DFT results

HSE06 predicts that interstitial H near the interface of amorphous Al2O3 on amorphous InGa3Zn2O8 (1.5 Å into the amorphous InGa3Zn2O8 from interface 2, bonded to 1 O at charge +1, bonded to 1 Al + 1 Zn at charge -1) (remark: one site in one model; shallow levels aren't counted) has an only stable charge state within the gap of amorphous InGa$_{3}$Zn$_{2}$O$_{8}$ of 1 e.

r²SCAN gives V_O with 2 added H near the a-HfO$_{2}$/a-InGa$_{3}$Zn$_{2}$O$_{8}$ interface (in the amorphous HfO$_{2}$, 0.1 Å away from interface 2) (remark: one site in one model; shallow levels aren't counted; the passivant doesn't stay bonded at the defect; includes a wider rearrangement of the stack) an only stable charge state within the gap of amorphous InGa$_{3}$Zn$_{2}$O$_{8}$ of 4 e.